DFT results

CuCdAlTe₃ (space group Cm), aluminum-site beryllium; r2SCAN+rVV10, against HSE06's band edges; defect's deepest level, from the nearer band edge: 0.15 eV; dopant acceptor level above the valence-band top: 0.15 eV
InAl₃P₄ (space group P6₃mc), phosphorus-site silicon; r2SCAN, against HSE06's band edges; defect's deepest level, from the nearer band edge: 0.52 eV; dopant acceptor level above the valence-band top: 0.52 eV
beta-silicon triboride, silicon-site aluminum; r2SCAN, against HSE06's band edges; defect's deepest level, from the nearer band edge: 1.02 eV; defect's acceptor level, above the valence-band top: 1.16 eV; defect's classical barrier to capture: 1.24 eV; peak energy of the acceptor's emission: 0.97 eV
Be₄PoSe₃ (space group I4̄2m), hydrogen in an interstitial position; r2SCAN+rVV10, against HSE06's band edges; defect's deepest level, from the nearer band edge: 0.98 eV; defect's donor level, below the conduction-band bottom: 1.67 eV; defect's acceptor level, above the valence-band top: 0.98 eV; formation energy of interstitial H⁺ at the valence-band top: 1.26 eV
InSeCl (space group P21/c), Zn on In's site; r2SCAN+rVV10, against HSE06's band edges; defect's deepest level, from the nearer band edge: 0.90 eV; defect's donor level, below the conduction-band bottom: 2.01 eV; defect's acceptor level, above the valence-band top: 0.90 eV; defect's classical barrier to capture: 0.61 eV
Ba₂GaNbO₆ (space group P6₃/mmc), barium-site potassium; r2SCAN, against HSE06's band edges; defect's deepest level, from the nearer band edge: 0.80 eV; dopant acceptor level above the valence-band top: 0.80 eV
Mg₂Sn₂As₃P (space group C2), hydrogen in an interstitial position; r2SCAN+rVV10, against HSE06's band edges; defect's deepest level, from the nearer band edge: 0.35 eV; defect's donor level, below the conduction-band bottom: 0.35 eV; defect's acceptor level, above the valence-band top: 1.14 eV; formation energy of interstitial H⁺ at the valence-band top: 0.61 eV
CuHgBeAlTe₄ (space group Pc), hydrogen in an interstitial position; r2SCAN+rVV10, against HSE06's band edges; defect's deepest level, from the nearer band edge: 0.62 eV; defect's donor level, below the conduction-band bottom: 1.22 eV; defect's acceptor level, above the valence-band top: 0.62 eV; formation energy of interstitial H⁺ at the valence-band top: 1.20 eV
Cu₂ZnSiSe₃S (space group Cm), selenium-site arsenic; r2SCAN, against HSE06's band edges; defect's deepest level, from the nearer band edge: 0.21 eV; dopant acceptor level above the valence-band top: 0.21 eV
Ge₂P₂Se₆ (space group P2₁/c), hydrogen in an interstitial position; r2SCAN+rVV10, against HSE06's band edges; defect's deepest level, from the nearer band edge: 1.06 eV; defect's donor level, below the conduction-band bottom: 1.12 eV; defect's acceptor level, above the valence-band top: 1.06 eV; formation energy of interstitial H⁺ at the valence-band top: 0.30 eV
Sr₂HfZrO₆ (space group P2₁/c), strontium vacancy; r2SCAN, against HSE06's band edges; defect's deepest level, from the nearer band edge: 1.06 eV
CdBe₃Se₄ (space group Pna2₁), selenium-site arsenic; r2SCAN+rVV10, against HSE06's band edges; defect's deepest level, from the nearer band edge: 1.02 eV; defect's acceptor level, above the valence-band top: 1.02 eV; defect's classical barrier to capture: 4.27 eV; peak energy of the acceptor's emission: 2.38 eV
Ag₂InAlO₄ (space group P3̄m1), indium-site cadmium; r2SCAN, against HSE06's band edges; defect's deepest level, from the nearer band edge: 0.19 eV; dopant acceptor level above the valence-band top: 0.19 eV
MgBe₁₂C₅N₂ (space group I4̄m2), hydrogen in an interstitial position; r2SCAN+rVV10, against HSE06's band edges; defect's deepest level, from the nearer band edge: 0.93 eV; defect's donor level, below the conduction-band bottom: 1.39 eV; defect's acceptor level, above the valence-band top: 0.93 eV; formation energy of interstitial H⁺ at the valence-band top: 1.52 eV
Si₂AsPCl₂ (space group P2₁), chlorine-site sulfur; r2SCAN+rVV10, against HSE06's band edges (remark: relaxed again to a c axis 10% shorter than its try's); defect's deepest level, from the nearer band edge: 1.47 eV; peak of the defect's emission: 1.21 eV; defect's classical barrier to capture: 1.38 eV
Tl₃Ga₉O₂S₁₃ (space group P6̄), sulfur-site phosphorus; r2SCAN, against HSE06's band edges; defect's deepest level, from the nearer band edge: 0.82 eV; dopant acceptor level above the valence-band top: 0.82 eV
C₄S₆ (space group P2₁/c), carbon-site boron; r2SCAN+rVV10, against HSE06's band edges; defect's deepest level, from the nearer band edge: 0.84 eV; dopant acceptor level above the valence-band top: 0.84 eV
GeS₂ (germanium(IV) sulfide) (space group P4₂/nmc), sulfur-site nitrogen; r2SCAN+rVV10, against HSE06's band edges; defect's deepest level, from the nearer band edge: 0.97 eV; height of N's acceptor level above the valence-band top: 0.97 eV
Cd₂Zn₂PSe₂Br (space group P1), zinc-site lithium; r2SCAN+rVV10, against HSE06's band edges; defect's deepest level, from the nearer band edge: 0.86 eV; defect's acceptor level, above the valence-band top: 0.86 eV
GaAl₃Sb₂As₂ (space group P4̄m2), hydrogen in an interstitial position; r2SCAN+rVV10, against HSE06's band edges; defect's deepest level, from the nearer band edge: 0.25 eV; defect's donor level, below the conduction-band bottom: 0.95 eV; defect's acceptor level, above the valence-band top: 0.25 eV; formation energy of interstitial H⁺ at the valence-band top: 1.59 eV
HoSeCl (space group Pmmn), holmium-site calcium; r2SCAN+rVV10, against HSE06's band edges (remark: 4f levels left out); defect's deepest level, from the nearer band edge: 0.52 eV; defect's acceptor level, above the valence-band top: 0.52 eV
alpha-Bi₂O₂(SeO₃), bismuth-site lead; r2SCAN+rVV10, against HSE06's band edges; defect's deepest level, from the nearer band edge: 1.14 eV; defect's donor level, below the conduction-band bottom: 2.92 eV; defect's acceptor level, above the valence-band top: 1.14 eV
Rb₁₂Zn₁₇GeS₂₄ (space group C2), zinc-site lithium; r2SCAN, against HSE06's band edges; defect's deepest level, from the nearer band edge: 1.11 eV; defect's acceptor level, above the valence-band top: 1.11 eV
C₃F₄ (space group Pbcn), carbon-site boron; r2SCAN+rVV10, against HSE06's band edges; defect's deepest level, from the nearer band edge: 3.27 eV; defect's donor level, below the conduction-band bottom: 3.61 eV; defect's acceptor level, above the valence-band top: 3.38 eV; defect's classical barrier to capture: 1.55 eV; peak energy of the acceptor's emission: 2.43 eV